DFT results

DFT (r2SCAN) run on MoSi6Zr2 (001) surface (C222, no. 21), 20.0 Å thick layer finished: surface energy γ = 1.68 J m⁻²
DFT (r2SCAN) run on FeLaMnSi2 (100) surface (I-4m2, no. 119), 4.0 Å thick layer finished: magnetization M = 1.20 Bohr magnetons per atom
hybrid DFT (HSE06) run on Mo4Si5Ti2 (C2/c, no. 15) finished: electronic DOS in a window of about ±0.4 eV centered on the Fermi energy = 0.399 states/eV per atom
DFT (LDA) run on BN (F-43m, no. 216), point defect Pb_B, 1 in every 27 substituted (remark: doubtful: it includes the strain energy of another functional's geometry) finished: ΔE_sub = 16.41 eV